DFT results

Compound & Symmetry & System & Theory & Remark & Result \\
\hline
Co1 Ti1 & #221 & - & optB88-vdW & - & density of states within about 0.2 eV of the Fermi energy 1.194 states/eV per atom; average Fermi velocity 3.174 10⁵ m/s; maximum spin magnetic moment on a single atom 0.606 μB \\
cobalt monosilicide & - & slab cut parallel to the (110) plane, thickness ≈ 10 Å, Pd substituted for the outermost Co & DFT (LDA) & - & density of states within about 0.2 eV of the Fermi energy 0.646 states/eV per atom \\
C2 Hf1 Nb1 & #187 & (11$\bar{2}$0) slab, slab thickness = 9.6 Å & DFT (LDA) & - & density of states within about 0.2 eV of the Fermi energy 0.617 states/eV per atom \\
TiCrC2 & R-3m & (11-20) surface, 7.3 Å film & DFT (PBEsol) & doubtful & density of states within about 0.2 eV of the Fermi energy 0.570 states/eV per atom \\
IrO2 & Pa-3 & (110) surface, 6.9 Å film & DFT (r2SCAN) & - & density of states within about 0.2 eV of the Fermi energy 0.600 states/eV per atom \\
RuIr & R-3m & (10-11) surface, 9.4 Å film & DFT (PBE) & - & density of states within about 0.2 eV of the Fermi energy 1.346 states/eV per atom \\
Mo1 Si2 Ti1 & #11 & (010) slab, slab thickness = 4.0 Å & DFT (PBE) & - & density of states within about 0.2 eV of the Fermi energy 0.724 states/eV per atom \\
Ge2 La1 Ti1 & #63 & (001) slab, slab thickness = 8.3 Å & DFT (r2SCAN) & - & density of states within about 0.2 eV of the Fermi energy 0.993 states/eV per atom \\
ThS & Fm-3m & (110) surface, 8.0 Å film & DFT (r2SCAN) & doubtful & density of states within about 0.2 eV of the Fermi energy 1.142 states/eV per atom \\
FeRh & - & (110) film, about 10 Å thick, with Zr for the outermost Fe & DFT (PBEsol) & - & density of states within about 0.2 eV of the Fermi energy 1.029 states/eV per atom; spin polarisation near the Fermi level -40.56 %; maximum spin magnetic moment on a single atom 3.042 μB \\
TaWO4 & Cmmm & (010) surface, 14.2 Å film & DFT (PBE) & - & density of states within about 0.2 eV of the Fermi energy 0.444 states/eV per atom \\
Ag1 Co1 & #187 & - & RPBE & - & density of states within about 0.2 eV of the Fermi energy 0.994 states/eV per atom; average Fermi velocity 3.422 10⁵ m/s; spin polarisation near the Fermi level -71.27 %; maximum spin magnetic moment on a single atom 1.860 μB \\
AuGaAl & R-3m & (11-20) surface, 8.5 Å film & DFT (PBE) & doubtful & density of states within about 0.2 eV of the Fermi energy 0.428 states/eV per atom \\
As2 Cr1 V1 & #26 & - & DFT (PBEsol) & - & density of states within about 0.2 eV of the Fermi energy 0.794 states/eV per atom \\
cubic niobium monocarbide & - & - & LDA+SOC & - & density of states within about 0.2 eV of the Fermi energy 0.372 states/eV per atom; average Fermi velocity 7.976 10⁵ m/s \\
L12 MnPt$_3$ & #221 & (111) slab, slab thickness = 9.1 Å & LDA (VWN) & - & density of states within about 0.2 eV of the Fermi energy 1.048 states/eV per atom; spin polarisation near the Fermi level 3.67 %; maximum spin magnetic moment on a single atom 3.939 μB \\
L12 ScAl3 & Pm-3m & - & DFT (r2SCAN) & - & density of states within about 0.2 eV of the Fermi energy 0.296 states/eV per atom; average Fermi velocity 7.933 10⁵ m/s \\
Co3 Cu1 & #139 & (100) slab, slab thickness = 3.5 Å & DFT (PBEsol) & - & density of states within about 0.2 eV of the Fermi energy 1.154 states/eV per atom; spin polarisation near the Fermi level -66.70 %; maximum spin magnetic moment on a single atom 1.754 μB \\
rhodium aluminide & - & slab cut parallel to the (110) plane, thickness ≈ 8 Å, Fe substituted for the outermost Al & DFT (PBE) & - & density of states within about 0.2 eV of the Fermi energy 0.670 states/eV per atom; spin polarisation near the Fermi level -24.09 %; maximum spin magnetic moment on a single atom 3.191 μB \\
Ge2 Hf1 Si2 Ti1 & #5 & - & DFT (PBE) & - & density of states within about 0.2 eV of the Fermi energy 0.351 states/eV per atom \\
CuIn4 & Ccce & (110) surface, 8.2 Å film & DFT (PBEsol) & doubtful & density of states within about 0.2 eV of the Fermi energy 0.480 states/eV per atom \\
Ag1 In1 Sn1 & #38 & (010) slab, slab thickness = 8.7 Å & PBE+D3 & doubtful & density of states within about 0.2 eV of the Fermi energy 0.338 states/eV per atom \\
CrSn2 & P6422 & (0001) surface, 5.0 Å film & DFT (PBEsol) & - & density of states within about 0.2 eV of the Fermi energy 0.608 states/eV per atom; spin polarisation near the Fermi level -0.87 %; maximum spin magnetic moment on a single atom 3.520 μB \\
Cu3 Ni2 & #12 & (001) slab, slab thickness = 8.0 Å & r2SCAN+rVV10 & doubtful & density of states within about 0.2 eV of the Fermi energy 0.952 states/eV per atom \\